DFT results

a single Fe adatom on Ir(100) by r2SCAN+rVV10 (remark: this method missed its lab check on barriers) -> hopping diffusion barrier in the easiest direction 1.085 eV, barrier for exchange with a surface atom 1.498 eV
a single Ni adatom on Mo(110) under 1.5% of biaxial compression by r2SCAN+rVV10 (remark: not checked against measurements) -> hopping diffusion barrier in the easiest direction 0.424 eV
single Al adatom on Al(111) with 25% of the surface-layer atoms replaced by Zr by r2SCAN+rVV10 (remark: not checked against measurements; the added element's arrangement is assumed) -> hopping diffusion barrier in the easiest direction 0.216 eV
single W adatom on Ta(110) covered by one pseudomorphic Mo layer by RPBE (remark: not checked against measurements; the added element's arrangement is assumed) -> hopping diffusion barrier in the easiest direction 0.717 eV, barrier for exchange with a surface atom 1.060 eV